Calculated properties

Within r2SCAN + spin-orbit coupling, electrons in ZnAu2F8 [P21/c] is found to have a Seebeck coefficient at 900 K (doping 1e+18 per cm³) of -777 μV/K, a Seebeck coefficient at 900 K (doping 1e+19 per cm³) of -579 μV/K, a Seebeck coefficient at 900 K (doping 1e+20 per cm³) of -380 μV/K and a Seebeck coefficient at 900 K (doping 1e+21 per cm³) of -182 μV/K.

Within r2SCAN + spin-orbit coupling, RbSb$_2$ [No. 12] (remark: The undoped crystal's own electrons and holes change the coefficient by 10 μV/K or more up to 10¹⁸ per cm³ at 600 K and up to 10¹⁹ at 900 K, and the second set's often at heavier doping and lower temperature too. Those values, of which some even have their sign reversed, hang on the gap, and on giving electrons and holes the same relaxation time. r2SCAN usually makes a gap too narrow. HSE06 gives these bands a gap of 0.83 eV) is found to have a undoped Seebeck coefficient (300 K) of -383 μV/K, a undoped Seebeck coefficient (600 K) of -177 μV/K and a undoped Seebeck coefficient (900 K) of -123 μV/K.

Within r2SCAN meta-GGA, HfMoAs [No. 189] is found to have a phonon-limited resistivity at 300 K of 64.0 μΩ cm.

Within r2SCAN meta-GGA, Sr$_3$BiAlO$_6$ [No. 14] is found to have a rms displacement at 298 K (Sr, a) of 0.079 Å, a rms displacement at 298 K (Sr, b) of 0.075 Å, a rms displacement at 298 K (Sr, c) of 0.079 Å, a rms displacement at 298 K (Bi, a) of 0.080 Å, a rms displacement at 298 K (Bi, b) of 0.082 Å and a rms displacement at 298 K (Bi, c) of 0.081 Å.